Calculated properties

| compound | case | functional | remark | result |
|---|---|---|---|---|
| clean TiN(100) | RuO4 adsorbed on a full inhibitor layer of butanal (bound by butanal → C4H7O* + ½ H2; 5.6 per nm²), less one molecule per cell,, slab cell with a surface area of 1.78 nm² | r2SCAN+rVV10 | not checked against measurements | molecular ΔE_ads (negative for binding) -2.87 eV |
| amorphous HfO2 with 6.7 OH/nm² | reaction HfCl4 → HfCl3* + Cl* at a full inhibitor layer of hexafluoroacetylacetone (enol) (bound by Hhfac + OH* → C5HO2F6* + H2O; 2.5 per nm²), less one molecule per cell,, 1.19 nm² surface unit cell, gas-phase pressure of 10 Pa | transition-state theory on ωB97M-V//r2SCAN+rVV10 | not checked against measurements; one patch of a glass that a learned potential made; the product can fall back, so it assumes a further step that takes 1 s; the reference layer relaxed to a lower form; with estimated vibrations | log10 of the net rate per site in s⁻¹ at 150 °C, ignoring competing reactions 3.3; log10 of the net rate per site in s⁻¹ at 250 °C, ignoring competing reactions 2.7; log10 of the net rate per site in s⁻¹ at 350 °C, ignoring competing reactions 2.2 |
| bare Cu(111) | reaction Ru(EtCp)2 → C14H17Ru* + H* (by C-H scission; Ru(EtCp)2 = bis(ethylcyclopentadienyl)ruthenium) at a full inhibitor layer of imidazole (bound by imidazole → C3H3N2* + ½ H2; 6.1 per nm²), less one molecule per cell,, 1.48 nm² cell, gas at 10 Pa | transition-state theory on r2SCAN+rVV10 | not checked against measurements; assumes that the H is carried off; with estimated vibrations | log10 of the net rate per site in s⁻¹ at 150 °C, ignoring competing reactions -15.9; log10 of the net rate per site in s⁻¹ at 250 °C, ignoring competing reactions -13.0; log10 of the net rate per site in s⁻¹ at 350 °C, ignoring competing reactions -11.0 |
| amorphous SiO2 with 4.1 OH/nm² | reaction O-[C5H10F3Si]* + MoCl5 → O-MoCl4* + [C5H10F3Si]Cl at a full inhibitor layer of (dimethylamino)dimethyl(3,3,3-trifluoropropyl)silane (bound by SiMe2(C2H4CF3)(NMe2) + H* → SiC5H10F3* + C2H7N; 2.1 per nm²), 1.45 nm² surface unit cell, gas-phase pressure of 10 Pa | transition-state theory on optB88-vdW//r2SCAN+rVV10 | not checked against measurements; one patch of a glass that a learned potential made; the slab has a lower form; with estimated vibrations | common logarithm of the forward reaction rate coefficient (per second, from the adsorbed state) at 400 °C -4.8 |